Calculated properties

Task: estimate the PBEsol on HSE06 geometries result for the point defect Ir(Zr) in monoclinic zirconium oxide (charge -2, spin 1/2, about C1 symmetry, nucleus: Zr with 7 O at 2.06 to 2.29 Å and 1 Ir at 2.83 Å, 2.83 Å from the atom with the most spin) (remark: hardly checked against measurements for such a metal; this charge is never the stable one; the isotropic part is numerically unsure by about 3 MHz; the isotropic part lacks core polarization).
Answer: a_iso(⁹¹Zr) 2.24 MHz

Task: estimate the PBEsol on HSE06 geometries result for Al(Zr)-Al(Zr) in HZO (HfZrO4) (Pc) (polar orthorhombic phase, Hf and Zr in alternate (001) planes, charge -1, spin 1/2, about C1 symmetry, nucleus: Zr with 7 O at 2.04 to 2.32 Å, 3.55 Å from the atom with the most spin) (remark: this charge is never the stable one; the isotropic part is numerically unsure by about 3 MHz; the isotropic part lacks core polarization).
Answer: a_iso(⁹¹Zr) 5.26 MHz